Simulation summary

DFT (PBEsol) predicts that cubic Be6CdHgS8 [No. 216] has a hole effective mass (harmonic mean over directions) of 0.527 m0 and a mixing energy relative to Be3HgS4 and Be3CdS4 in the P-43m structure of 0.042 meV/atom.
TASK predicts that CaHOF [Pmn21] has a computed electronic band gap of 8.21 eV.
hybrid DFT (HSE06) predicts that a Bi substitutional on Se (Bi_Se) in orthorhombic Na3NbS2Se2 [No. 42] (1 out of 8) (remark: doubtful) has a computed max. energy gap near EF of 0.758 eV.
hybrid DFT (HSE06) predicts that Sc10Ge3Te3 [P31m] has a density of states N(E) averaged over approximately EF ± 0.4 eV of 0.597 states/eV per atom.
PBEsol+D3 predicts that a (110) surface slab of magnesium metagermanate (thickness: approx. 8 Å) has an ionisation energy of 6.35 eV.
DFT (PBEsol) predicts that orthorhombic Nb2Sn3 (110) [No. 64] (11.2 Å slab) has a surface energy σ of 1.21 J/m^2.
r2SCAN+SOC predicts that a neutral Zn-site vacancy (V_Zn) in tetragonal ordered Mg0.75Zn0.25La [No. 123] (relative to the pure elements, supercell of 32 atoms) (remark: doubtful: it includes the strain energy of another functional's geometry) has an energy of formation of 1.26 eV.
PET-OMAD-S (machine-learned potential) predicts that W2STe3 [Pm] (remark: doubtful: it includes the strain energy of another functional's geometry) has an E_form of -0.21 eV per atom.
DFT (r2SCAN) gives triclinic Cd4Mg3ZnO8 [No. 1] a volume per atom of 13.9 Å³/atom.
hybrid DFT (HSE06) predicts that tetragonal Ti2Co2Cu [No. 127] has a density of states N(E) averaged over approximately EF ± 0.2 eV of 0.483 states/eV per atom.
DFT (r2SCAN) predicts that a Zn substitutional on Ga (Zn_Ga) (6-fold site) in orthorhombic Ca2Ga2O5 [No. 46] (1 out of 8) has a lattice parameter a of 14.67 Å, a b-axis length of 5.609 Å, a length of lattice vector c of 5.306 Å, a doped-site bond distance d_avg, averaged over the 6 nearest neighbours of 2.057 Å and an atomic volume change ΔΩ/Ω0 of 0.470 %.
DFT (r2SCAN) gives an In substitutional on Nb (In_Nb) in A15 niobium stannide [No. 223] (1 out of 24) a density of states N(E) averaged over approximately EF ± 0.4 eV of 0.871 states/eV per atom.
TM predicts that a neutral Sn-site vacancy (V_Sn) (site 1 of 2) in orthorhombic Nb12PtSn3 [No. 47] (relative to the pure elements, supercell of 32 atoms) (remark: doubtful: it includes the strain energy of another functional's geometry) has an energy of formation of 5.37 eV.
DFT (PBEsol) gives La4NP2Sb [Cmcm] a volume per atom of 27.6 Å³/atom.
DFT-LDA predicts that HfZr2Se2Te4 [Cm] has a density of states N(E) averaged over approximately EF ± 0.2 eV of 0.244 states/eV per atom.
DFT-LDA gives a neutral Sb vacancy in Zr4AlC2Sb [P-6m2] (32-atom cell) a density of states N(E) averaged over approximately EF ± 0.4 eV of 0.474 states/eV per atom.